{"compound": "InGaZnO4 in a low-density amorphous state at 5.53 g/cm³", "system": "Ga atom (bonded to 4 O; 3.02 Å from the defect) at interstitial H (charge +1; as a hydroxyl; nearest metals In at 2.5 Å, Zn at 2.6 Å, In at 2.6 Å, Zn at 2.7 Å and Ga at 2.9 Å)", "method": "LAK on r2SCAN geometries", "remark": "such values missed their lab check; a learned potential made the glass; includes a lasting rearrangement of the glass", "quadrupole interaction constant C_Q of the ⁷¹Ga nucleus [MHz]": 19.5}
{"compound": "amorphous Ga2O3", "system": "Ga atom (with a share of the trapped electrons; neighbours O at 1.87, 1.87 and 1.97 Å; nearest metal Ga at 2.45 Å; 1.27 Å from the defect) at an O vacancy (charge 0; the missing O was bonded to 3 Ga; nearest metals Ga at 1.3 Å, Ga at 1.7 Å, Ga at 3.0 Å, Ga at 3.2 Å and Ga at 3.3 Å)", "method": "LAK on r2SCAN geometries", "remark": "such values missed their lab check; a learned potential made the glass; includes a lasting rearrangement of the glass", "quadrupole interaction constant C_Q of the ⁷¹Ga nucleus [MHz]": 21.8, "electric field gradient asymmetry parameter": 0.61}
{"compound": "amorphous In-Ga oxide (In:Ga = 1:5)", "system": "Ga atom (bonded to 4 O; 3.18 Å from the defect) at interstitial H (charge -1; as H on metal; nearest metals Ga at 1.6 Å, In at 2.5 Å, Ga at 3.0 Å, Ga at 3.2 Å and Ga at 3.5 Å)", "method": "HSE06 on r2SCAN geometries", "remark": "such values missed their lab check; a learned potential made the glass; usually not the lowest form at this charge", "quadrupole interaction constant C_Q of the ⁷¹Ga nucleus [MHz]": 12.4}
{"compound": "amorphous GaZnO_x (Ga/Zn = 2/1)", "system": "Ga atom (bonded to 4 O; 3.59 Å from the defect) at interstitial H (charge -1; as a hydroxyl; nearest metals Ga at 2.5 Å, Ga at 2.5 Å, Zn at 2.6 Å, Zn at 2.7 Å and Ga at 3.1 Å)", "method": "DFT-r2SCAN", "remark": "such values missed their lab check; a learned potential made the glass; metals trap two of the electrons, and in HSE06 such forms are almost never as stable as charge +1; includes a lasting rearrangement of the glass", "quadrupole interaction constant C_Q of the ⁷¹Ga nucleus [MHz]": -13.9, "electric field gradient asymmetry parameter": 0.75}
{"compound": "amorphous oxide with a metal composition of In:Ga:Zn = 1:4:1", "system": "Ga atom (bonded to 4 O; 3.14 Å from the defect) at interstitial H (charge -1; as H on metal; nearest metals Ga at 1.6 Å, Ga at 1.7 Å, Ga at 2.9 Å, Ga at 3.1 Å and Ga at 3.2 Å)", "method": "HSE06 on r2SCAN geometries", "remark": "such values missed their lab check; a learned potential made the glass; usually not the lowest form at this charge; the sign means little, as η is near 1", "quadrupole interaction constant C_Q of the ⁷¹Ga nucleus [MHz]": -15.0}
{"compound": "amorphous Ga-Zn oxide (Ga:Zn = 1:1)", "system": "Ga atom (bonded to 4 O; 3.77 Å from the defect) at an O vacancy holding two H (charge 0; as two H on metals; the missing O was bonded to 2 Ga and 2 Zn; nearest metals Ga at 1.9 Å, Zn at 2.3 Å, Zn at 2.7 Å, Zn at 3.0 Å and Ga at 3.0 Å)", "method": "HSE06 on r2SCAN geometries", "remark": "such values missed their lab check; a learned potential made the glass", "quadrupole interaction constant C_Q of the ⁷¹Ga nucleus [MHz]": 14.6}
{"compound": "amorphous oxide with a metal composition of In:Ga:Zn = 2:1:1", "system": "Ga atom (with a share of the trapped electrons; neighbours O at 1.84, 1.89 and 1.95 Å; nearest metal Zn at 2.37 Å; 2.61 Å from the defect) at an O vacancy holding one H (charge -1; as H on metal; the missing O was bonded to 3 In and 1 Ga; nearest metals In at 1.8 Å, In at 2.4 Å, Ga at 2.6 Å, In at 3.5 Å and In at 3.6 Å)", "method": "HSE06 on r2SCAN geometries", "remark": "such values missed their lab check; a learned potential made the glass; it may ionize in a larger cell; metals trap two of the electrons, and in HSE06 such forms are almost never as stable as charge +1; includes a lasting rearrangement of the glass", "quadrupole interaction constant C_Q of the ⁷¹Ga nucleus [MHz]": -23.9, "electric field gradient asymmetry parameter": 0.42}
{"compound": "amorphous oxide with a metal composition of In:Ga:Zn = 1:3:2", "system": "Ga atom (bonded to 5 O at 1.86 to 2.07 Å), defect-free, quenched sample 2", "method": "LAK on r2SCAN geometries", "remark": "such values missed their lab check; a learned potential made the glass", "quadrupole interaction constant C_Q of the ⁷¹Ga nucleus [MHz]": 11.4}
{"compound": "amorphous In-Ga oxide (In:Ga = 1:1)", "system": "Ga atom (bonded to 4 O; 3.81 Å from the defect) at an O vacancy holding one H (charge +1; as H on metal; the missing O was bonded to 2 In and 1 Ga; nearest metals In at 1.8 Å, In at 2.0 Å, Ga at 2.8 Å, In at 3.6 Å and Ga at 3.7 Å)", "method": "LAK on r2SCAN geometries", "remark": "such values missed their lab check; a learned potential made the glass; includes a lasting rearrangement of the glass", "quadrupole interaction constant C_Q of the ⁷¹Ga nucleus [MHz]": -10.8}
{"compound": "amorphous oxide with a metal composition of In:Ga:Zn = 2:1:2", "system": "Ga atom (bonded to 4 O; to 5 O without the defect; 2.43 Å from the defect) at an O vacancy holding one H (charge +1; as H on metal; the missing O was bonded to 2 In, 1 Ga and 1 Zn; nearest metals Zn at 1.9 Å, In at 2.2 Å, Ga at 2.4 Å, In at 2.6 Å and Zn at 3.1 Å)", "method": "DFT-r2SCAN", "remark": "such values missed their lab check; a learned potential made the glass", "quadrupole interaction constant C_Q of the ⁷¹Ga nucleus [MHz]": -25.0, "electric field gradient asymmetry parameter": 0.81}